Calculated properties

At the HISS level, a neutral Ge vacancy in Ni4AlGe (Pmc21) (24-atom cell) shows a DOS within ~0.4 eV of EF of 0.367 states/eV per atom.

According to GGA-PBEsol, sulfur on the fluorine site (S_F) in SrCaNF (R3m) (on 1 of 13 sublattice sites) has a net spin magnetic moment per cell of 1 μB and a largest local spin magnetic moment μ_spin of 0.083 μB.

At the r²SCAN level, Fe substituting for Pd (site 1 of 4) in MnPd9Ag2 (P4/mmm) (1 in 18) shows a lattice constant a of 3.968 Å, a unit cell dimension c of 11.57 Å, a mean dopant–neighbour distance over the 12 closest atoms of 2.705 Å and a relative change in volume per atom of -0.304 %.

According to SG4, a neutral silver antisite on the tin site (Ag_Sn) in Ag₂SnBiTe₄ (P2/m) (32-atom supercell) has a DOS within ~0.4 eV of EF of 0.403 states/eV per atom.

At the r2SCAN+SOC level, zinc on the indium site (Zn_In) in Ti₂NbIn (Fm3̄m) (on 1 of 8 sublattice sites) shows a DOS within ~0.4 eV of EF of 0.946 states/eV per atom.

According to r²SCAN, Y₂InSn₂ (P4/mbm) (remark: doubtful) has a DOS within ~0.2 eV of EF of 0.558 states/eV per atom.

At the HSE level, tantalum on the vanadium site (Ta_V) (site 1 of 3) in NbVNi (Amm2) (on 1 of 12 sublattice sites) shows a DOS within ~0.4 eV of EF of 0.728 states/eV per atom.

According to GGA-PBEsol, I substituting for S (site 3 of 3) in Cu2ZnSnS4 (Pmn21) (1 in 16) has a largest local spin magnetic moment μ_spin of 0.115 μB.

At the r²SCAN level, the (110) surface of TiNi4 (I4/m) (7.9 Å film) shows a DOS within ~0.2 eV of EF of 0.969 states/eV per atom.

At the r²SCAN level, the CrRu₃(100) surface (Imm2) (8.0 Å slab) shows a mean distance to the closest neighbouring atom of 2.417 Å.

According to DD-RSH-CAM, a neutral oxygen self-interstitial (Oᵢ) in Ti₃GeO₈ (P4̄m2) (48-atom supercell) has a calculated maximum gap around the Fermi energy of 5.096 eV and a calculated energy separation between the highest filled and lowest empty states of 5.096 eV.

At the N12 level, a neutral nickel antisite on the antimony site (Ni_Sb) (site 2 of 3) in Nb₃Ni₅Sb₅ (C2) (26-atom supercell) shows a calculated energy separation between the highest filled and lowest empty states of 0.000 eV.

At the r²SCAN level, a neutral hydrogen interstitial (Hᵢ) in Ta₄FeCo (I422) (24-atom supercell) shows a DOS within ~0.4 eV of EF of 0.914 states/eV per atom.

At the r²SCAN level, selenium on the tellurium site (Se_Te) in Sr₂TeH₂ (I4/mmm) (on 1 of 9 sublattice sites) shows a lattice constant a of 4.149 Å, a unit cell dimension c of 13.01 Å, a mean dopant–neighbour distance over the 8 closest atoms of 3.452 Å and a relative change in volume per atom of -1.108 %.

At the GGA-PBEsol level, the (110) surface of V2AuS4 (Imm2) (12.3 Å film) shows a γ_surf of 1.1 J/m2.

At the HSE level, Fe substituting for Bi in Ba2SnBiO6 (Fm-3m) (1 in 4) (remark: doubtful) shows a substitution energy of -1.9 eV.

According to r²SCAN, the Sc₂ZnN(001) surface (Cmcm) (6.6 Å slab) has a mean distance to the closest neighbouring atom of 2.292 Å, a film thickness (nucleus to nucleus) of 4.461 Å and a min. internuclear distance of 2.168 Å.

At the mBEEF level, the Rb₂NaRhBr₆(112̄0) surface (P3̄m1) (11.0 Å slab) (remark: doubtful: it includes the strain energy of another functional's geometry) shows a γ_surf of 0.2 J/m2.

At the WC level, Rb2K2Ag2AsP (Pm) shows a calculated band gap of 1.1 eV.

According to HISS, Pt₃In (C2/m) has a DOS within ~0.4 eV of EF of 0.427 states/eV per atom.

At the GGA-PBEsol level, a neutral arsenic monovacancy (V_As) (site 8 of 8) in ordered In₀.₃₇₅Ga₀.₆₂₅As (P1) (32-atom cell, chemical potentials of the pure elements) shows an energy of formation of 2.5 eV.

At the HSE level, a neutral tin antisite on the palladium site (Sn_Pd) (next to 3 Sn and 6 Y) in YPdSn (P31m) (27-atom supercell) shows a DOS within ~0.4 eV of EF of 0.296 states/eV per atom.

According to DFT-LDA, a neutral rhodium antisite on the zinc site (Rh_Zn) in RhPt₂Zn₄ (I4/mmm) (28-atom supercell) has a DOS within ~0.4 eV of EF of 0.376 states/eV per atom.

According to DFT-LDA, the Nb₂Rh₃Zn(110) surface (P4/mmm) (8.1 Å slab) has a vacuum work function of 4.5 eV.